Calculated properties

When Ag₃SbSe₃ (R3c) is calculated with r2SCAN+rVV10, the heat of formation is -0.16 eV atom⁻¹.

When Ba₃Sr₄O₇ (Immm) is calculated with r2SCAN+rVV10, the heat of formation is -2.92 eV atom⁻¹.

When LiSn₃₂Te₃₂ (P4̄3m) (spin-restricted) is calculated with r2SCAN+rVV10, the heat of formation is -0.28 eV atom⁻¹.

When PbMg₇Zn₂₄O₃₂ (P1) is calculated with r2SCANh, the heat of formation is -1.90 eV atom⁻¹.

When Li₃CrV₂O₆ (C2/m) is calculated with r2SCAN+U, the heat of formation is -2.46 eV atom⁻¹.

We ran r2SCAN on perovskite NdCu₃Mn₄O₁₂ and found that its heat of formation is -1.91 eV atom⁻¹.

We ran r2SCAN on KGa(SO4)2 (C2/m) and found that its heat of formation is -1.77 eV atom⁻¹.

We ran r2SCAN on Fe₂Co₅ (C2/m) and found that its heat of formation is -0.12 eV atom⁻¹.